Calculated properties

HSE06 run on WRu2 (space group P63/mmc) finished: density of states within about 0.2 eV of the Fermi energy = 0.725 states/eV per atom
MS0 run on NbRu3 (space group P63/mmc), on the lattice of WRu3 finished: density of states within about 0.2 eV of the Fermi energy = 1.316 states/eV per atom
HSE06 run on W3Si4 (space group I4/mmm), +2.25% shear strain between [110] and [001] finished: density of states within about 0.2 eV of the Fermi energy = 0.160 states/eV per atom, strain energy = 5.103 meV per atom, shear stress σs = 5.311 GPa
HSEsol run on In2Si (space group I4/mcm) finished: density of states within about 0.2 eV of the Fermi energy = 0.385 states/eV per atom
LDA run on WHf2S5Te (space group P3m1) finished: density of states within about 0.2 eV of the Fermi energy = 0.550 states/eV per atom
LDA run on NbZrCu2 (space group P4mm) finished: density of states within about 0.2 eV of the Fermi energy = 0.465 states/eV per atom, mean magnitude of the group velocity on the Fermi surface = 4.455 10⁵ m/s
r2SCAN run on TiZnIn2 (space group P4/mmm) finished: density of states within about 0.2 eV of the Fermi energy = 0.309 states/eV per atom, mean magnitude of the group velocity on the Fermi surface = 6.413 10⁵ m/s, unscreened plasma energy averaged over polarisation directions = 4.586 eV, ħω_p,ab = 4.548 eV, c-axis unscreened plasma energy = 4.660 eV, direction-averaged ρλ = 17.14 10⁻¹⁶ Ω m²
mBEEF run on ScHfZr2N (space group P4/mmm) finished: density of states within about 0.2 eV of the Fermi energy = 0.898 states/eV per atom
HSE12s+SOC run on TaVN2 (space group Pmn21) finished: density of states within about 0.2 eV of the Fermi energy = 0.216 states/eV per atom
r2SCAN run on La2AuSb (space group P4/mmm) finished: density of states within about 0.2 eV of the Fermi energy = 0.977 states/eV per atom, mean magnitude of the group velocity on the Fermi surface = 2.946 10⁵ m/s, unscreened plasma energy averaged over polarisation directions = 3.414 eV, ħω_p,ab = 3.434 eV, c-axis unscreened plasma energy = 3.375 eV, direction-averaged ρλ = 18.69 10⁻¹⁶ Ω m²
r2SCAN+SOC run on CaCuPtSi2 (space group I-4m2) finished: density of states within about 0.2 eV of the Fermi energy = 0.422 states/eV per atom
HSE06 run on AuCu (space group I41/amd) finished: density of states within about 0.2 eV of the Fermi energy = 0.224 states/eV per atom, mean magnitude of the group velocity on the Fermi surface = 14.00 10⁵ m/s
r2SCAN+SOC run on Ga3PAsSb (space group P3m1) finished: density of states within about 0.2 eV of the Fermi energy = 0.013 states/eV per atom
optPBE-vdW run on nickel disilicide (NiSi2) (space group Fm-3m), +0.75% biaxial strain in the (110) plane finished: density of states within about 0.2 eV of the Fermi energy = 0.309 states/eV per atom, mean magnitude of the group velocity on the Fermi surface = 7.010 10⁵ m/s, strain energy = 0.776 meV per atom, average of the two in-plane principal stresses (tension taken as positive) = 1.381 GPa
PBEsol run on ordered InP0.75As0.25 (space group R-3m) finished: density of states within about 0.2 eV of the Fermi energy = 0.497 states/eV per atom, Hill shear modulus = 36.07 GPa, modulus of elasticity (Hill average) = 94.20 GPa, C11 = 126.6 GPa, C12 = 53.35 GPa, C13 = 63.51 GPa
vdW-DF3-opt2 run on GeSiC (space group Imm2), -1.5% uniaxial strain along [100] finished: density of states within about 0.2 eV of the Fermi energy = 0.116 states/eV per atom, strain energy = 2.383 meV per atom, σ_uniaxial (tensile > 0) = -2.626 GPa
HSE06 run on Y2La2O (space group P4/mmm), on the lattice of Y2Sc2O finished: density of states within about 0.2 eV of the Fermi energy = 0.714 states/eV per atom
MS0 run on BaLaPd2P2 (space group P-3m1), at 1.5 GPa finished: density of states within about 0.2 eV of the Fermi energy = 0.243 states/eV per atom
HSE06 run on Zr2MgAl (space group Pmmm) finished: density of states within about 0.2 eV of the Fermi energy = 0.587 states/eV per atom, mean magnitude of the group velocity on the Fermi surface = 3.501 10⁵ m/s
rSCAN run on NbSi2 (space group Cmcm), +2.4% biaxial strain in the (001) plane, other dimensions held finished: density of states within about 0.2 eV of the Fermi energy = 0.396 states/eV per atom
r2SCAN run on TiTaNb (space group P3m1) finished: density of states within about 0.2 eV of the Fermi energy = 1.387 states/eV per atom, mean magnitude of the group velocity on the Fermi surface = 3.054 10⁵ m/s, unscreened plasma energy averaged over polarisation directions = 5.301 eV, ħω_p,ab = 4.797 eV, c-axis unscreened plasma energy = 6.186 eV, direction-averaged ρλ = 7.077 10⁻¹⁶ Ω m²
LDA run on BaPb2MgO (space group P4/mmm) finished: density of states within about 0.2 eV of the Fermi energy = 0.383 states/eV per atom
AM05 run on TiV2MoS6 (space group R3) finished: density of states within about 0.2 eV of the Fermi energy = 0.710 states/eV per atom
HSE06 run on Zr3CN2 (space group Cm), on the lattice of Nb3CN2 finished: density of states within about 0.2 eV of the Fermi energy = 0.332 states/eV per atom
r2SCAN run on TiTaCo2Si2 (space group Amm2), -2.4% biaxial strain in the (010) plane finished: density of states within about 0.2 eV of the Fermi energy = 0.704 states/eV per atom, strain energy = 5.892 meV per atom, average of the two in-plane principal stresses (tension taken as positive) = -3.002 GPa
LDA run on MnCoNiTl (space group F-43m), on the lattice of MnCoNiSn finished: density of states within about 0.2 eV of the Fermi energy = 0.705 states/eV per atom, mean magnitude of the group velocity on the Fermi surface = 3.509 10⁵ m/s, spin polarisation near the Fermi level = -29.40 %, largest local spin magnetic moment μ_spin = 3.126 Bohr magnetons
OFR2 run on IrNi2ZnB (space group P4/mmm) finished: density of states within about 0.2 eV of the Fermi energy = 0.247 states/eV per atom
vdW-DF3-opt1 run on CuGaSn (space group F-43m) finished: density of states within about 0.2 eV of the Fermi energy = 0.367 states/eV per atom, mean magnitude of the group velocity on the Fermi surface = 11.75 10⁵ m/s
WC run on Co6SiGe2 (space group P-62m) finished: density of states within about 0.2 eV of the Fermi energy = 1.346 states/eV per atom, spin polarisation near the Fermi level = -58.68 %, largest local spin magnetic moment μ_spin = 0.920 Bohr magnetons
PBEsol run on Ca2HfSe4 (space group I4/mmm) finished: density of states within about 0.2 eV of the Fermi energy = 0.086 states/eV per atom
optB88-vdW run on Ag3Bi (space group Pmmn) finished: density of states within about 0.2 eV of the Fermi energy = 0.340 states/eV per atom
HSE06 run on CdSn2As2 (space group R-3m), +1.5% shear strain between [11-20] and [1-100] finished: density of states within about 0.2 eV of the Fermi energy = 0.259 states/eV per atom, strain energy = 0.495 meV per atom, shear stress σs = 0.420 GPa